Crystal; Symmetry; Case; Functional; Remark; Result
CsRbK2Sr4Bi4; I4mm; -1.6% biaxial strain in the (001) plane; DFT (PBEsol); -; "median of the energy distribution of optical transitions 2.870 eV; E(ε) − E(0) 1.735 meV atom⁻¹; mean biaxial stress (tension positive) -0.368 GPa"
CsTaSb2O8; C2/m; -; DFT (PBEsol); -; median of the energy distribution of optical transitions 6.781 eV
Na2TaVS4; P-6; -; DFT (PBEsol); doubtful: two programs disagree under PBEsol; median of the energy distribution of optical transitions 2.940 eV
matlockite-type BiOBr; -; -4.5% biaxial strain in the (001) plane, other dimensions held; DFT-LDA; -; "median of the energy distribution of optical transitions 5.561 eV; m_h* (harmonic average over directions) 0.975 m₀"
Ti4Co3IrP4; P-43m; on the lattice of Ti4Co3IrAs4; DFT (r2SCAN); -; median of the energy distribution of optical transitions 3.345 eV
CaSn2S3; P-3m1; at 4.5 GPa; DFT-LDA; -; median of the energy distribution of optical transitions 3.190 eV
SrCu2GeS4; P3_221; -; DFT (PBEsol); -; median of the energy distribution of optical transitions 4.610 eV
LuAlB2O6; R-3; +2.4% biaxial strain in the (0001) plane; TASK; -; median of the energy distribution of optical transitions 13.97 eV
Bi2PbO5; Cmc2_1; -; mBJ; -; median of the energy distribution of optical transitions 6.647 eV
YLuN2; P-3m1; at 12 GPa; DFT (r2SCAN); -; median of the energy distribution of optical transitions 3.415 eV
CHN; I4mm; at 2 GPa; HSE06+BSE; -; median of the energy distribution of optical transitions 10.16 eV
Cd4ZnS5; I-4m2; -2.4% biaxial strain in the (001) plane; BEEF-vdW; -; "median of the energy distribution of optical transitions 5.597 eV; E(ε) − E(0) 5.369 meV atom⁻¹; mean biaxial stress (tension positive) -1.312 GPa"
CdZn3O4; R-3m; +1% biaxial strain in the (0001) plane; DFT (r2SCAN); -; "median of the energy distribution of optical transitions 7.528 eV; E(ε) − E(0) 2.086 meV atom⁻¹; mean biaxial stress (tension positive) 2.946 GPa"
H4GeNCl3; R3; -; HSE06+BSE; -; median of the energy distribution of optical transitions 6.529 eV
CsKCa2As2; P4mm; -; TPSS; -; median of the energy distribution of optical transitions 3.802 eV
HgN4H8Cl2; C2/m; on the lattice of ZnN4H8Cl2; DFT (r2SCAN); -; median of the energy distribution of optical transitions 10.05 eV